First-principles data

Within PBE, TaWCN (P3m1) is found to have a volume of 10.8 Å³/atom.
cubic PbVO3 (ferromagnetic) was studied in PBE, where its lattice constant a equals 3.899 Å, its density equals 8.577 g/cm³ and its mean distance to the nearest neighbour equals 2.111 Å.